Formula; Symmetry; Method; V/N [Å³/atom]
TiOF2; C2, #5; r2SCAN+rVV10; 12.3